Computed values

compound	symmetry	case	functional	remark	result
thortveitite (O<sub>7</sub>Sc<sub>2</sub>Si<sub>2</sub>)	-	-	GW (G₀W₀@r2SCAN)	-	computed largest eigenvalue gap in the neighborhood of the Fermi level 7.455 eV; computed energy gap between occupied and unoccupied states 7.455 eV
Ag<sub>2</sub>Ga<sub>3</sub>RhY<sub>3</sub>	P-62m	-	r²SCAN	-	volume 20.4 Å3/atom
Ca<sub>2</sub>Ir<sub>2</sub>Ni	Immm	(100) surface plane, thickness t = 10.8 Å	WC	doubtful: it includes the strain energy of another functional's geometry	surface energy γ 1.50 J/m²
LaAgSeTe	R-3m	neutral Se interstitial, 32-atom cell, from the pure elements	PET-MAD-S 1.6 (machine-learned potential)	-	formation energy 0.51 eV
Co2NiAg	P4mm	(110) surface, 7.3 Å film	GGA-PBEsol	-	surface energy γ 1.91 J/m²
O<sub>2</sub>Pb	C2/m	(100) surface plane, thickness t = 7.8 Å	GGA-PBEsol	-	ionization potential (IP) 7.62 eV
CdSe<sub>3</sub>Zn<sub>2</sub>	P3m1	substitutional Cu impurity at the Zn site (site 1 of 2), 1 in every 8 substituted	B3LYP	-	computed energy gap between occupied and unoccupied states 0.000 eV
Hf2Ni2AlAs	I-42d	-	r²SCAN	-	computed energy gap 0.67 eV
AlCaGa<sub>2</sub>	Pnma	neutral interstitial Ga, relative to the pure elements, supercell of 32 atoms	GGA-PBEsol	-	formation energy 0.70 eV
NiPdSi	P-62m	-	MACE-MPA-0 (machine-learned potential)	-	volume 12.8 Å3/atom
Si<sub>8</sub>TiW<sub>2</sub>Zr	C222	-	MS2	-	electronic density of states near the Fermi level (within about 0.4 eV) 0.300 states/eV per atom
YbCuSb	Cmc21	-	HSE	-	electronic density of states near the Fermi level (within about 0.4 eV) 0.060 states/eV per atom
Co<sub>2</sub>Pt	I4<sub>1</sub>/amd	(001) surface plane, thickness t = 16.4 Å	GGA-PBEsol	-	surface energy γ 2.37 J/m²
Al<sub>3</sub>Hf<sub>2</sub>NiRh<sub>2</sub>Ti	Amm2	neutral Al-on-Rh antisite, relative to the pure elements, supercell of 27 atoms	r²SCAN	-	formation energy 1.37 eV
Mo<sub>2</sub>Zn	-	(10-10) surface slab, t<sub>film</sub> ≈ 12 Å, surface ∥ parent {211}_cubic	HSE	-	workfunction 3.80 eV
NbSiTi	Ima2	-	GGA-PBEsol	-	formation energy -0.71 eV/atom
Ge<sub>2</sub>NiSrZn	F222	-	DFT-LDA	-	computed energy gap 0.00 eV
Ir<sub>3</sub>Y<sub>5</sub>	Cc	-	r²SCAN	-	a-axis length 12.67 Å; lattice constant b 11.02 Å; unit-cell edge length c 6.265 Å
CoNi	R-3m	-	r²SCAN	-	a-axis length 2.463 Å; unit-cell edge length c 24.21 Å
Ag<sub>2</sub>CaGa<sub>2</sub>	P4/nmm	(100) surface plane, thickness t = 6.4 Å	WC	doubtful: it includes the strain energy of another functional's geometry	surface energy γ 1.03 J/m²
MnCoGa	I4mm	(110) surface, 4.2 Å film	HSE	doubtful	workfunction 4.69 eV
MgS	Cm	-	MS1	-	m<sub>e</sub>* 0.29 mₑ
CaO<sub>2</sub>	Pna2<sub>1</sub>	(010) surface plane, thickness t = 5.4 Å	r²SCAN	-	CBM depth below vacuum 1.08 eV
Ba<sub>4</sub>LaMg<sub>5</sub>	P4/mmm	-	r2SCAN+D4	-	electronic density of states near the Fermi level (within about 0.4 eV) 0.939 states/eV per atom